| Compound | Space group | System | Method | Remark | top zone-centre optical mode [cm⁻¹] |
|---|---|---|---|---|---|
| In<sub>6</sub>AlP<sub>7</sub> | R3m, #160 | - | PET-OMat-S (machine-learned potential) | without LO-TO splitting | 422 |
| CdZnSi<sub>2</sub>SbP<sub>3</sub> | P1, #1 | at 2 GPa | r2SCAN meta-GGA | without LO-TO splitting | 484 |
| ZrTaSi | I4/mmm, #139 | +1.5% shear strain between [001] and [100] | HSE12 | without LO-TO splitting | 361 |
| InGa6P7 | R3m | at 2 GPa | r2SCAN meta-GGA | without LO-TO splitting | 403 |